Calculated properties

SnLa4Si3 (space group #8)
functional: r²SCAN
G-modulus: 41.9 GPa
modulus of elasticity: 103 GPa
ν: 0.23
volumetric mass density: 5.74 g/cm^3
bulk modulus −V(∂P/∂V): 63.5 GPa
universal anisotropy index A^U: 0.37

TaVW4Mo2 (space group P-4m2)
functional: r²SCAN
G-modulus: 123 GPa
modulus of elasticity: 321 GPa
ν: 0.31
volumetric mass density: 15.3 g/cm^3
bulk modulus −V(∂P/∂V): 279 GPa
universal anisotropy index A^U: 0.17

VTi4B6 (space group #65)
functional: r²SCAN
G-modulus: 210 GPa
modulus of elasticity: 484 GPa
ν: 0.15
volumetric mass density: 4.75 g/cm^3
bulk modulus −V(∂P/∂V): 231 GPa
universal anisotropy index A^U: 0.14

MnHfGe (space group #189)
functional: r²SCAN
G-modulus: 82.0 GPa
modulus of elasticity: 202 GPa
ν: 0.23
volumetric mass density: 10.2 g/cm^3
bulk modulus −V(∂P/∂V): 124 GPa
universal anisotropy index A^U: 0.34

Ga2Ba3O6 (space group #139)
functional: r²SCAN
G-modulus: 49.1 GPa
modulus of elasticity: 128 GPa
ν: 0.30
volumetric mass density: 6.33 g/cm^3
bulk modulus −V(∂P/∂V): 107 GPa
universal anisotropy index A^U: 1.8

SrBiO3 (space group R-3)
functional: r²SCAN
G-modulus: 36.7 GPa
modulus of elasticity: 97.3 GPa
ν: 0.33
volumetric mass density: 6.88 g/cm^3
bulk modulus −V(∂P/∂V): 87.4 GPa
universal anisotropy index A^U: 0.41

C16H11AgF2N3O2P (space group #2)
functional: r²SCAN+rVV10
G-modulus: 9.2 GPa
modulus of elasticity: 24.2 GPa
ν: 0.31
volumetric mass density: 1.90 g/cm^3
bulk modulus −V(∂P/∂V): 11.3 GPa
universal anisotropy index A^U: 25

AgTi2HfN (space group #123)
functional: r²SCAN
G-modulus: 80.5 GPa
modulus of elasticity: 209 GPa
ν: 0.30
volumetric mass density: 8.69 g/cm^3
bulk modulus −V(∂P/∂V): 171 GPa
universal anisotropy index A^U: 0.40